We ran DD-r2SCAN on the point defect C_O in tetragonal rutile SnO₂ (total magnetic moment 0 μB for q = +6 and 1 μB for q = +5) (remark: it has rearranged away from the named sites; the same atoms are lower as another defect; one charge is never the lowest (negative U); an unsure charge correction) and found that its (6+/5+) thermodynamic transition level above the valence band edge is 1.93 eV and its (6+/5+) thermodynamic transition level below the conduction band edge is 2.06 eV.
We ran HISS on a nearest-neighbor P_Si–P_Si pair in β-Si₃N₄ (P6₃/m, no. 176) (μ_tot(q = +1) = 1 μB, μ_tot(q = 0) = 0 μB, q = +1 in a metastable atomic configuration) (remark: it has rearranged away from the named sites; one charge is never the lowest (negative U); this method missed its lab check) and found that its (1+/0) thermodynamic transition level above the valence band edge is 2.28 eV and its (1+/0) thermodynamic transition level below the conduction band edge is 4.34 eV.